- Mg4Rh2SnSi (P-6m2): r²SCAN ΔEf -0.5 eV per atom
- Hf6MoZn5 (Cmmm, No. 65): r²SCAN ΔEf -0.2 eV per atom